[GGA-PBEsol] CoAgRu6 (P2/m): calculated band-gap energy = 0.00 eV
[PBEsol+DMFT] TiSCl (C2/m): calculated band-gap energy = 0.00 eV
[GGA-PBEsol] KTcCl6 (R-3m), +3.38% shear strain between [1-100] and [11-20]: calculated band-gap energy = 0.00 eV
[HSE06 hybrid DFT] Pb2YNbO6 (C2/m), biaxial ε∥ = +1.6%, (001) plane: calculated band-gap energy = 3.11 eV
[HSE06 hybrid DFT] ScCa2TaO6 (Fm-3m), using the ScPb2TaO6 cell parameters: calculated band-gap energy = 4.67 eV
[HSE06 hybrid DFT] Cs2MgGe (Cmcm): calculated band-gap energy = 0.47 eV
[DFT-LDA] Ti2Mo2Ru (I4/mmm), uniaxial [100] strain of +1.2%: calculated band-gap energy = 0.00 eV
[revTPSS] SbSe2 (C2/m): calculated band-gap energy = 0.69 eV